Simulation summary

When Al4BaSe7 [Pc] is calculated with r2SCAN+rVV10 and r2SCAN (remark: signs depend on the cell's orientation), the piezoelectric strain coefficient (d11) is -7.9 pC/N, the piezoelectric strain coefficient (d12) is 2.6 pC/N, the piezoelectric strain coefficient (d13) is 4.8 pC/N, the piezoelectric strain coefficient (d15) is -0.2 pC/N, the piezoelectric strain coefficient (d24) is -8.9 pC/N and the piezoelectric strain coefficient (d26) is -2.6 pC/N. When Al2Zn2S5 [P21] is calculated with r²SCAN (remark: signs depend on the cell's orientation), the piezoelectric strain coefficient (d14) is 0.0 pC/N, the piezoelectric strain coefficient (d16) is 5.0 pC/N, the piezoelectric strain coefficient (d21) is 1.3 pC/N, the piezoelectric strain coefficient (d22) is -2.8 pC/N, the piezoelectric strain coefficient (d23) is 1.4 pC/N and the piezoelectric strain coefficient (d25) is 0.0 pC/N. We ran r²SCAN on Sr7H12Br2 [P-6] (remark: signs depend on the cell's orientation) and found that its piezoelectric strain coefficient (d11) is 1.9 pC/N and its piezoelectric strain coefficient (d22) is 1.4 pC/N. We ran r²SCAN on Au3SbS3 [R3c] (remark: signs depend on the cell's orientation) and found that its piezoelectric strain coefficient (d15) is -15.1 pC/N, its piezoelectric strain coefficient (d22) is -2.8 pC/N, its piezoelectric strain coefficient (d31) is -2.5 pC/N and its piezoelectric strain coefficient (d33) is -12.7 pC/N. We ran r2SCAN+rVV10 and r2SCAN on wurtzite CdTe [P63mc] (remark: signs depend on the cell's orientation) and found that its piezoelectric strain coefficient (d15) is -7.2 pC/N, its piezoelectric strain coefficient (d31) is -2.0 pC/N and its piezoelectric strain coefficient (d33) is 3.3 pC/N. When SnGaAgSe4 [I-4] is calculated with r2SCAN+rVV10 and r2SCAN (remark: signs depend on the cell's orientation), the piezoelectric strain coefficient (d14) is 6.7 pC/N, the piezoelectric strain coefficient (d15) is -1.1 pC/N, the piezoelectric strain coefficient (d31) is 0.9 pC/N and the piezoelectric strain coefficient (d36) is 6.7 pC/N. We ran r2SCAN+U and HSE06 on TaCrO4 [I41md] (remark: signs depend on the cell's orientation) and found that its piezoelectric strain coefficient (d15) is -4.0 pC/N, its piezoelectric strain coefficient (d31) is 0.7 pC/N and its piezoelectric strain coefficient (d33) is -1.3 pC/N. We ran r²SCAN on melilite-type MgBa2Ge2O7 (remark: signs depend on the cell's orientation) and found that its piezoelectric strain coefficient (d14) is 4.1 pC/N and its piezoelectric strain coefficient (d36) is -2.1 pC/N.